Simulation summary

With r2SCAN+rVV10, we obtain for Cs2AuNbS4 in Fddd a m*_DOS (electrons) of 1.8 m₀, a Nc at 300 K of 5.9e+19 cm⁻³, an energy difference between the first and second conduction bands of 0.06 eV, a hole mass of 1.5 m₀, a mdh* of 2.4 m₀ and a VB effective density of states at 300 K of 9.1e+19 cm⁻³.